Simulation summary

r2SCAN molecular dynamics gives the recoil ejection of Al2Cl5 from the surface of hydroxylated α-Al2O3(0001), with 15.3 bridging OH per nm², then modified (OH replaced by Cl: 15.3 per nm²) (outward normal recoil of the entire Al2Cl5 group, E = 3.395 eV (2 Al-Cl bonds to the substrate, Al depth 1.71 Å from the topmost atom), 1.37 nm² lateral cell, 0 K, 1 trajectory, ejected fragment = kicked atoms + ligands carried along − any that split off) a peak retarding force on the leaving fragment of 1.19 eV/Å and an elevation gain of the outgoing fragment where the pull-back force peaks of 5.62 Å.